| crystal | symmetry | case | method | largest displacement of a host atom [Å] |
|---|---|---|---|---|
| beta-Y2Si2O7 | C2/m | neutral Y interstitial, 33-atom cell | DFT-PBE | 0.735 |